First-principles data

Compound & Space group & Case & Theory & Remark & Result \\
\hline
Al2TeSeS3 & Cm & - & HSE06+D3(BJ) & - & calculated VBM–CBM gap 1.66 eV \\
anti-Ruddlesden–Popper Bi$_2$Ca$_4$O & - & neutral V$_{Ca}$ (10-fold site), 35-atom cell, chemical potentials of the pure elements & PBEsol & - & formation energy E$_f$ 3.53 eV \\
orthorhombic CuSrO$_2$ & - & Cd$_{Cu}$, 1 in every 8 substituted & r2SCAN+D3(BJ) & - & electronic density of states near the Fermi level (within about 0.4 eV) 0.214 states/eV per atom \\
SnNi$_2$Sb & P$\bar{6}$m2 & (11$\bar{2}$0) surface plane, film thickness 9.8 Å & HSE12s & doubtful: it includes the strain energy of another functional's geometry & γ$_{surf}$ 1.31 J m-2 \\
CuPt$_2$ & I4/mmm & (001) surface plane, film thickness 5.6 Å & r2SCAN+SOC & - & vacuum work function 5.71 eV \\
Al7GeC4O4 & R3m & middle pair & r²SCAN & - & shortest Ge–Ge distance 4.233 angstrom \\
Zn$_3$MgS$_3$Se & P3m1 & (11$\bar{2}$0) surface plane, film thickness 3.9 Å & LDA & doubtful: it includes the strain energy of another functional's geometry & γ$_{surf}$ 0.57 J m-2 \\
InGa5Te4S2 & Cm & - & AM05 & doubtful: it includes the strain energy of another functional's geometry & formation enthalpy -0.37 eV per atom \\